First-principles data

formula; system; method; remark; molar Gibbs energy change on reaction at 200 °C and a pressure of 1 bar [kJ/mol]; molar Gibbs energy change on reaction at 300 °C and a pressure of 1 bar [kJ/mol]; molar Gibbs energy change on reaction at 400 °C and a pressure of 1 bar [kJ/mol]
gas-phase reaction Zr(N(CH3)2)4 + SiH3NHSiH3 → Zr(N(SiH3)2)(N(CH3)2)3 + HN(CH3)2; "second reactant: a molecular model of an imide bridge; surface modeled: silicon nitride"; ωB97M-V//ωB97X-D3(BJ); not checked against measurements; -28.2; -27.9; -27.7